First-principles data

Within r2SCAN+rVV10, La₃Pd₂Tl₃(10-10) [P-62m, hexagonal] is found to have a workfunction of 3.5 eV. Within r²SCAN, La₃SiBr₃(100) [I4₁32, cubic] is found to have a γ_surf of 0.5 J/m2. HgSnS3 [C2221] was studied in r²SCAN, where its density ρ equals 5.06 g/cm³, its energy above the convex hull of competing phases equals 60 meV/atom and its cohesive energy of the solid equals 2.82 eV/atom. Within DD-RSH-CAM, NaSi₂N₃ [Cmc2₁, orthorhombic] is found to have a theoretical difference between the lowest direct and fundamental band gaps (E_dir − Eg) in DD-RSH-CAM of 0.08 eV.